Computed values

(111) surface of iridium with 25% of its fcc hollows occupied by oxygen in a 2×2 superstructure, N atom (bonded to 2 C and Zr; N-C 1.45 Å, N-Zr 2.11 Å) of intact adsorbed ZrCp(NMe2)3, coverage 0.98 × 10¹⁴ cm⁻² by r2SCAN on r2SCAN+rVV10 geometries -> Bader charge of N (ground state) -1.26 e
amorphous indium gallium zinc oxide with an atomic ratio of In:Ga:Zn = 2:1:1, Zn atom (bonded to 4 O; 3.73 Å from the defect) at an O vacancy (charge 0; the missing O was bonded to 1 In, 1 Ga and 1 Zn; nearest metals Zn at 1.5 Å, Ga at 1.7 Å, In at 2.1 Å, Ga at 2.9 Å and Zn at 3.5 Å) by HSE06 on r2SCAN geometries (remark: such values missed their lab check; a learned potential made the glass) -> quadrupole coupling C_Q of ⁶⁷Zn 28.2 MHz
reaction Rh(acac)(cod)* → Rh(cod)* + acac* on Rh(111) precovered with 10.2 H per nm², 1.57 nm² cell, acac: acetylacetonate, cod: 1,5-cyclooctadiene by r2SCAN+rVV10//rev-vdW-DF2 (remark: the same calculation in rev-vdW-DF2 missed its lab check on clean surfaces' barriers; DFT didn't follow the whole path; the slab's lower magnetic state isn't used) -> activation barrier from the adsorbed reactant 0.43 eV
HfZrO4 [Pc], C on O's site next to Mg on Hf's site, polar orthorhombic phase, Hf and Zr in alternate (001) planes, charge +2, on the O site with 2 Hf at 2.04 to 2.13 Å and 1 Zr at 2.17 Å by DFT (r2SCAN) (remark: such values missed their lab check) -> initial-state O 1s binding-energy shift from the perfect crystal (one atom 4.1 Å from the defect's centre) 0.50 eV, initial-state O 1s binding-energy shift from the perfect crystal (one atom 4.9 Å from the defect's centre) 0.50 eV, initial-state O 1s binding-energy shift from the perfect crystal (one atom 5.1 Å from the defect's centre) 0.47 eV, initial-state O 1s binding-energy shift from the perfect crystal (one atom 5.7 Å from the defect's centre) 0.44 eV
Ta in place of one Al atom in the top plane of the Al-terminated γ-TiAl(110) surface, indices of the four-atom cell by BEEF-vdW on rescaled rev-vdW-DF2 geometries (remark: the same calculation in rev-vdW-DF2 missed its lab check on pure metals) -> substitution energy (Ta taken from solid Ta, Al returned to solid Al) 1.72 eV, segregation energy (from the like site 5.5 Å deep, negative if this site is favored) 0.64 eV
CH2CCH on Si-terminated hexagonal MoSi2(10-11) by optB88-vdW//rev-vdW-DF2 (remark: the same calculation in rev-vdW-DF2 missed its lab check) -> formation energy (against CH4(g) and H2(g)) 2.61 eV
the reaction TiF4(g) + 4 SiH3N(CH3)2(g) → TiSi2(s) + 4 CH3NCH2(g) + 2 SiF2(g) + 8 H2(g) by optB88-vdW//rev-vdW-DF2 (remark: this method missed its lab check, putting depositions too far uphill) -> electronic reaction energy 7.79 eV, reaction free energy with each gas at 1 bar (200 °C) 1.35 eV, reaction free energy with each gas at 1 bar (300 °C) 0.22 eV, reaction free energy with each gas at 1 bar (400 °C) -0.92 eV
Ni(PF3)4 adsorbed on Ni/Si-terminated NiSi(111) by optB88-vdW//rev-vdW-DF2 (remark: the same calculation in rev-vdW-DF2 missed its lab check) -> adsorption energy (negative if bound) -0.73 eV, formation energy (against Ni(s), HF(g), PH3(g) and H2(g)) -8.79 eV
Sr4Ti3O10 in the Ruddlesden-Popper structure, (001) film clamped to the lattice of SrRuO3, space group Cmce, the ideal Ruddlesden-Popper cell's axes a ≤ b by DFT (LDA) (remark: the same calculation in r2SCAN+rVV10 missed its lab check; functionals disagree on whether it's polar; its symmetry isn't settled; r2SCAN+rVV10 missed a lab check of how strain shifts anatase's soft mode) -> soft-mode frequency along a 59 cm-1, soft-mode frequency along b 59 cm-1, soft-mode frequency along c 184 cm-1, soft-mode share of the ionic permittivity along a 0.36, soft-mode share of the ionic permittivity along b 0.36, soft-mode share of the ionic permittivity along c 0.30
gaseous RuMe(CO)2, name: dicarbonyl(methyl)ruthenium by ωB97M-V//ωB97X-D3(BJ) (remark: not checked against measurements; unsure, as CCSD(T) disagrees) -> vertical electron affinity 1.52 eV, adiabatic electron affinity 1.76 eV
initially clean NiAl(110) after adsorption of 1.1 H atoms per nm², 0.92 nm² surface cell by r2SCAN+rVV10 (remark: from a provisional projection) -> mean ICOHP of the intact back bonds to Al before the modification (surface Ni bonded to 1 H of the added atoms) -1.56 eV, mean ICOHP of the intact back bonds to Al after the modification (surface Ni bonded to 1 H of the added atoms) -1.42 eV
Bi dissolved interstitially in a-SiCN:H with 39% H, -1 charge state, Fermi level at the middle of the gap, averaged over supercells using the most stable site in each by r2SCAN+rVV10 on r2SCAN geometries (remark: not checked against measurements; the glass is a bond-switching model) -> solution energy (against bulk Bi) 1.82 eV, solution energy (against a free Bi atom) -0.73 eV
Si(100)-(2×1), with one OH and one H on each dimer, and every OH on the same side of the row, Cl atom (bonded to B; one of 3 alike) of intact adsorbed BCl3, coverage 0.85 per nm² by r2SCAN ΔSCF on r2SCAN+rVV10 geometries (remark: not checked against measurements; at best metastable, as a reacted form is lower) -> core-level Cl 2p3/2 binding-energy shift (relative to Cl bonded to B in gaseous BCl3) -3.34 eV, initial-state part of the Cl 2p3/2 shift (relative to Cl bonded to B in gaseous BCl3) -1.58 eV, final-state (screening) part of the Cl 2p3/2 shift (relative to Cl bonded to B in gaseous BCl3) -1.76 eV
HF-assisted hydrolysis of the Si–O bond in the SiO2 cluster model SiF3-OSi(OH)3 in aqueous solution, extra explicit waters: 3, etchant: 1 M, mechanism: associative by LC-ωPBE-D3(BJ)/SMD//B3LYP-D4 (remark: this method missed its lab check; the change with temperature is unreliable) -> log10 of the Eyring rate per bond in s⁻¹ (80 °C, 1 mol/L of etchant) 4.7
α-GeSe [Pnma], interstitial W by r2SCAN+rVV10 (remark: this charge state isn't settled) -> distance from the W atom to its nearest neighbour, Se (charge +3) 2.42 Å, distance from the W atom to its nearest neighbour, Se (charge +2) 2.50 Å, distance from the W atom to its nearest neighbour, Ge (charge +1) 2.51 Å, distance from the W atom to its nearest neighbour, Se (charge -3) 2.52 Å, distance from the W atom to its nearest neighbour, Ge (charge -4) 2.51 Å
the reactant complex of the gas-phase reaction Si(CH3)3(N(CH3)2) + Si(NH2)(OSiH3)3 → Si(CH3)3(NH2) + Si(OSiH3)3(N(CH3)2), singlet; second reactant: a molecular model of an amino group on oxide; surface modeled: silicon oxynitride by r2SCAN-D4//ωB97X-D3(BJ) (remark: not checked against measurements) -> enthalpy at 298 K relative to the separated reactants -31.3 kJ/mol
F⁻-induced Si–O bond scission in the SiO2 model cluster SiF3-OSiF3 in water, extra explicit waters: 3, etchant: 1 M, mechanism: associative by r2SCAN-D4/SMD//B3LYP-D4 (remark: this method missed its lab check; no saddle was found, so a constrained structure stands in for it) -> Gibbs energy of the first transition state relative to the separated reactants (Si-F forms, 25 °C) 29.1 kJ/mol
bare MgO(100), one impact of a neutral 35 eV Ar atom, incident along the normal, on a line that passes 1.09 Å from O at the top and 1.11 Å from Mg at the top, slab at 0 K, depths below the host's highest atom, negative above it by r2SCAN molecular dynamics (remark: the total energy wasn't well conserved; one trajectory, not a mean) -> gain in potential energy (at 28 fs) 14.12 eV, gain in potential energy (at 42.1 fs) 18.56 eV, gain in potential energy (at 113 fs) 20.71 eV, gain in potential energy (at 141.8 fs) 17.66 eV, gain in potential energy (at 176.4 fs) 12.74 eV, gain in potential energy (at 198.3 fs) 12.11 eV
dissociation of adsorbed N2O into adsorbed N2 and O on Cu(111) by harmonic transition-state theory on r2SCAN+rVV10//rev-vdW-DF2 (remark: the same calculation in rev-vdW-DF2 missed its lab check on barriers; the saddle is mainly another motion than the bond's breaking) -> log10 of the forward rate constant in s⁻¹ (200 °C) 9.8, log10 of the forward rate constant in s⁻¹ (300 °C) 10.0, log10 of the forward rate constant in s⁻¹ (400 °C) 10.1, log10 of the backward rate constant in s⁻¹ (300 °C, per site at unit coverages) -11.1, log10 of the reaction probability per collision from the gas (300 °C) -2.3
InSb, F dopant on a Sb site, at the chemical-potential limit giving the lowest formation energy, Δμ(F) = -3.79 eV, Δμ(Sb) = -0.41 eV (elemental references) by r2SCAN+rVV10 with HSE06 band edges (remark: an unsure finite-size correction; the defect may not keep this charge in a larger cell; not checked against measurements) -> formation energy with Fermi level at valence band top (charge -1) 2.57 eV
beta-Ga2O3 [C2/m], Cr dopant on a Ga site, charge +1, spin 1, on the Ga site with 6 O at a mean 2.00 Å, about Cs symmetry, nucleus: Cr with 6 O at 1.85 to 2.02 Å, part of the defect and with the most spin by r2SCAN on HSE06 geometries -> net spin on the atom (in its Voronoi cell) 2.017 electrons
InAs [F-43m], intrinsic stacking fault (ISF) on (111) by HSE06 on r2SCAN geometries (remark: the cell has little or no gap) -> step in an electron's potential energy across the fault (going towards the cation face) 0.027 eV
H-covered Si(001)-2×1, reaction H* + H* → H2(g) (recombinative desorption) at facing atoms of two dimer rows (Ge-H and Ge-H), 2.36 nm² cell by r2SCAN+rVV10 (remark: not checked against measurements) -> reaction energy (to the separated products) 1.77 eV
m-HfO2, oxygen divacancy (V_O–V_O), most favourable atomic arrangement for each defect charge by hybrid DFT (HSE06) (remark: the pair may not be bound; not checked against measurements) -> lowest principal value of the elastic dipole (positive if it expands the crystal) (charge +4, Fermi level at the valence band top) -0.1 eV, middle principal value of the elastic dipole (positive if it expands the crystal) (charge +4, Fermi level at the valence band top) 4.4 eV, highest principal value of the elastic dipole (positive if it expands the crystal) (charge +4, Fermi level at the valence band top) 24.1 eV